At the r2SCAN+U level, CuCoF7 (space group Imma) shows a hole mass along the b-axis of 3.5 m₀, a mh* along a of 8.4 m₀ and a hole mass parallel to the c-axis of 9.9 m₀.
At the DFT (r2SCAN) level, Sr3Sc2O5Te (space group P4/mmm) shows a mh* (ab plane) of 0.46 m₀.
According to r2SCAN+rVV10, Cs2TlHCl6 (space group I4mm) has a mh* (ab plane) of 1.9 m₀.
According to DFT (r2SCAN), NaPbGaF6 (space group P312) has a mh* (ab plane) of 1.4 m₀ and a hole mass parallel to the c-axis of 1.1 m₀.
At the r2SCAN+rVV10 level, Ba2LaGaSe5 (space group Cmc2_1) shows a hole mass along the b-axis of 0.35 m₀, a mh* along a of 2.5 m₀ and a hole mass parallel to the c-axis of 3.4 m₀.
According to DFT (r2SCAN), ordered K1.5Na0.5HfO3 (space group C2/m) has a m*h (18° off [10−1]) of 2.3 m₀, a hole mass along the b-axis of 4.9 m₀ and a m*h (10° off [101]) of 6.8 m₀.
At the r2SCAN+U level, CoScO3 (space group Pnma) shows a mh* along a of 2.9 m₀, a hole mass parallel to the c-axis of 4.7 m₀ and a hole mass along the b-axis of 6.7 m₀.
At the DFT (r2SCAN) level, beta-lithium ditellurite shows a hole mass parallel to the c-axis of 3.2 m₀, a mh* along a of 3.4 m₀ and a hole mass along the b-axis of 23 m₀.
At the r2SCAN+U level, MnNbO3 (space group P-1) shows a hole mass 3° off the a-axis of 1.5 m₀, a m*h (13° off [01−1]) of 3.5 m₀ and a m*h (7° off [1−1−1]) of 22 m₀.
According to r2SCAN+U, Rb3Mn2Cl4F3 (space group Imm2) has a mh* along a of 5.3 m₀ and a hole mass along the b-axis of 26 m₀.
According to DFT (r2SCAN), gadolinium aluminate (space group Imma) has a mh* along a of 1.6 m₀, a hole mass parallel to the c-axis of 1.8 m₀ and a hole mass along the b-axis of 2.5 m₀.
At the DFT (r2SCAN) level, LiTl3F4 (space group Pmn2_1) shows a hole mass parallel to the c-axis of 1.2 m₀, a hole mass along the b-axis of 3.9 m₀ and a mh* along a of 5.6 m₀.
According to r2SCAN+rVV10, C6H8CdN6O6 (space group P2_1/c) has a hole effective mass at 19° from the normal to the bc plane of 1.4 m₀ and a hole mass along the b-axis of 4.9 m₀.
According to r2SCAN+rVV10, C10H7Br3N2O (space group P-1) has a hole mass 25° off the a-axis of 5.1 m₀, a m*h (13° off [011]) of 11 m₀ and an effective hole mass at 22 degrees from the direction perpendicular to the a–c plane of 20 m₀.
At the r2SCAN+U level, TiV2O6 (space group C2/m) shows a hole mass along the b-axis of 2.1 m₀ and a mh* along a of 30 m₀.
According to DFT (r2SCAN), Pa2O5H2 (space group Cmmm) has a hole mass parallel to the c-axis of 0.39 m₀, a hole mass along the b-axis of 1.4 m₀ and a mh* along a of 2.0 m₀.